Compound  Symmetry  Method  Result
Ga3Br5  R3  r²SCAN+rVV10  mass density 3.87 g/cm^3; energy relative to the most stable decomposition products 51 meV atom⁻¹; cohesive energy (E_coh) 2.80 eV per atom
BeGe2P2  F222, No. 22  r²SCAN+rVV10  mass density 3.91 g/cm^3; energy relative to the most stable decomposition products 30 meV atom⁻¹; cohesive energy (E_coh) 4.06 eV per atom
LaAu3C3  R-3m, No. 166  r2SCAN  mass density 10.51 g/cm^3; energy relative to the most stable decomposition products 239 meV atom⁻¹; cohesive energy (E_coh) 5.49 eV per atom; DOS at EF 0.17 per eV per atom
PtGaAlO5  Cc  r2SCAN  mass density 7.73 g/cm^3; energy relative to the most stable decomposition products 26 meV atom⁻¹; cohesive energy (E_coh) 5.18 eV per atom
Y2Mg2RuIr4Zn3  Pm, No. 6  r2SCAN  mass density 10.63 g/cm^3; energy relative to the most stable decomposition products 31 meV atom⁻¹; cohesive energy (E_coh) 4.78 eV per atom; DOS at EF 0.41 per eV per atom
VCrGe2  Pnma, No. 62  r2SCAN  mass density 6.61 g/cm^3; energy relative to the most stable decomposition products 48 meV atom⁻¹; cohesive energy (E_coh) 4.11 eV per atom; DOS at EF 0.38 per eV per atom
Mg2NbN3  Cc, No. 9  r2SCAN  mass density 4.82 g/cm^3; energy relative to the most stable decomposition products 17 meV atom⁻¹; cohesive energy (E_coh) 5.26 eV per atom
MgWN2  R3m  r2SCAN  mass density 10.02 g/cm^3; energy relative to the most stable decomposition products 39 meV atom⁻¹; cohesive energy (E_coh) 5.85 eV per atom
NiAs-type titanium arsenide  P63/mmc, No. 194  r²SCAN+rVV10  mass density 5.84 g/cm^3; cohesive energy (E_coh) 5.06 eV per atom; DOS at EF 0.79 per eV per atom
YIn3N4  Pnma  r2SCAN  mass density 6.21 g/cm^3; cohesive energy (E_coh) 4.28 eV per atom
Gd2Ni2O5  P-1  r²SCAN+U  mass density 7.51 g/cm^3; energy relative to the most stable decomposition products 100 meV atom⁻¹
Ti2Zn3Si  Cmcm  r2SCAN  mass density 6.10 g/cm^3; energy relative to the most stable decomposition products 58 meV atom⁻¹; cohesive energy (E_coh) 3.45 eV per atom; DOS at EF 0.41 per eV per atom